Calculated properties

[optB86b-vdW on r2SCAN geometries] W [No. 223], vacancy-mediated migration of germanium, substitutional on the W site, paired with V_W (remark: the same calculation in r2SCAN missed its lab check on differences between solutes): activation energy for diffusion including vacancy formation, thermal equilibrium vacancies = 5.86 eV, activation energy of diffusion at a fixed vacancy concentration = 2.25 eV
[r2SCAN] IrSi [No. 62], vacancy-mediated migration of beryllium, Si sublattice, paired with V_Si, lattice parameters b < a < c, rich limits at the elemental references or the onset of spontaneous vacancy formation, other compounds not considered (remark: this method missed its lab check; diffusion in real samples may be far faster): activation energy for diffusion including vacancy formation in the iridium-rich limit = 2.77 eV, activation energy for diffusion including vacancy formation in the silicon-rich limit = 4.24 eV
[PBEsol on r2SCAN geometries] Ti₂AlC [No. 194], vacancy-mediated migration of magnesium, substitutional on the Al site, paired with V_Al (remark: the same calculation in r2SCAN missed its lab check; diffusion in real samples may be far faster): activation energy for diffusion including the vacancy formation energy relative to bulk aluminum = 3.83 eV
[optB86b-vdW on r2SCAN geometries] Ni2Si [Pnma], Cu migration by the vacancy mechanism, on Ni's site, paired with a vacancy of Ni, axes b < a < c, rich limits set by the pure elements or spontaneous vacancies, ignoring other compounds (remark: the same calculation in r2SCAN missed its lab check; diffusion in real samples may be far faster): activation energy for diffusion including vacancy formation in the nickel-rich limit = 2.24 eV, activation energy for diffusion including vacancy formation in the silicon-rich limit = 1.43 eV
[optB86b-vdW on r2SCAN geometries] ScAl [No. 221], vacancy-mediated migration of osmium, substitutional on the Al site, paired with an Al vacancy, chemical potentials limited by the elemental phases or spontaneous vacancy formation, competing compounds neglected (remark: the same calculation in r2SCAN missed its lab check; diffusion in real samples may be far faster): activation energy for diffusion including vacancy formation in the scandium-rich limit = 3.22 eV, activation energy for diffusion including vacancy formation in the aluminum-rich limit = 4.17 eV
[PBEsol on r2SCAN geometries] Ta₂N [No. 162], vacancy-mediated migration of cadmium, substitutional on the Ta site, paired with a Ta vacancy, chemical potentials limited by the elemental phases or spontaneous vacancy formation, competing compounds neglected (remark: the same calculation in r2SCAN missed its lab check; diffusion in real samples may be far faster): activation energy for diffusion including vacancy formation in the tantalum-rich limit = 6.33 eV, activation energy for diffusion including vacancy formation in the nitrogen-rich limit = 4.75 eV
[PBEsol on r2SCAN geometries] TiSi [Pnma], Ag migration by the vacancy mechanism, on Si's site, paired with a vacancy of Si, axes b < c < a, rich limits set by the pure elements or spontaneous vacancies, ignoring other compounds (remark: the same calculation in r2SCAN missed its lab check; an upper bound; diffusion in real samples may be far faster): activation energy for diffusion including vacancy formation in the titanium-rich limit = 4.16 eV, activation energy for diffusion including vacancy formation in the silicon-rich limit = 5.87 eV
[r2SCAN] NbN [No. 187], vacancy-mediated migration of tin, substitutional on the Nb site, paired with a Nb vacancy, chemical potentials limited by the elemental phases or spontaneous vacancy formation, competing compounds neglected (remark: this method missed its lab check; diffusion in real samples may be far faster): activation energy for diffusion including vacancy formation in the niobium-rich limit = 6.56 eV, activation energy for diffusion including vacancy formation in the nitrogen-rich limit = 3.90 eV
[RPBE on r2SCAN geometries] TiC [No. 225], vacancy-mediated migration of iridium, substitutional on the C site, paired with a C vacancy, chemical potentials limited by the elemental phases or spontaneous vacancy formation, competing compounds neglected (remark: the same calculation in r2SCAN missed its lab check; diffusion in real samples may be far faster): activation energy for diffusion including vacancy formation in the titanium-rich limit = 1.77 eV, activation energy for diffusion including vacancy formation in the carbon-rich limit = 2.27 eV
[r2SCAN] NbAl₃ [No. 139], vacancy-mediated migration of bismuth, substitutional on the Al site, paired with an Al vacancy, chemical potentials limited by the elemental phases or spontaneous vacancy formation, competing compounds neglected (remark: this method missed its lab check; diffusion in real samples may be far faster): activation energy for diffusion including vacancy formation in the niobium-rich limit = 2.10 eV, activation energy for diffusion including vacancy formation in the aluminum-rich limit = 2.74 eV
[r2SCAN] TaSi2 [P6222], Ga migration by the vacancy mechanism, on Si's site, paired with a vacancy of Si, rich limits set by the pure elements or spontaneous vacancies, ignoring other compounds (remark: this method missed its lab check; diffusion in real samples may be far faster): activation energy for diffusion including vacancy formation in the tantalum-rich limit = 2.03 eV, activation energy for diffusion including vacancy formation in the silicon-rich limit = 2.72 eV
[RPBE on r2SCAN geometries] Os [No. 194], vacancy-mediated migration of sodium, substitutional on the Os site, paired with V_Os (remark: the same calculation in r2SCAN missed its lab check on differences between solutes): activation energy for diffusion including vacancy formation, thermal equilibrium vacancies = 5.41 eV, activation energy of diffusion at a fixed vacancy concentration = 2.34 eV